{"formula": "cubic Y2O3", "case": "fluorine incorporated on the oxygen sublattice neighboring a hydrogen interstitial defect, in the q = 0 charge state", "xc": "r²SCAN", "Bader charge of Y (one atom 3.8 Å from the defect's centre) [e]": 2.20, "Bader charge of Y (one atom 3.9 Å from the defect's centre) [e]": 2.20, "Bader charge of Y (mean over 2 atoms 4.0 Å from the defect's centre) [e]": 2.20, "Bader charge of O (one atom 4.3 Å from the defect's centre) [e]": -1.45, "Bader charge of O (one atom 4.4 Å from the defect's centre) [e]": -1.45, "Bader charge of O (mean over 2 atoms 4.5 Å from the defect's centre) [e]": -1.46}